Calculated properties

* diamond-cubic Ge, C–Sb defect pair (CGe–SbGe), at the measured lattice, charge +1, atom: Sb with 1 C at 2.27 Å and 3 Ge at 2.67 Å, part of the defect: r2SCAN net Bader charge on Sb in the ground state 0.33 e
* one Sb atom on a free-standing 1H-MoS2 sheet with an isolated Mo vacancy, at its final position after adsorption: r2SCAN+rVV10 Bader partial charge of antimony 1.20 e, Hirshfeld spin moment of Sb 0.07 μ_B, total spin moment M_tot 3 μ_B, d_min(Sb–S) 2.42 angstrom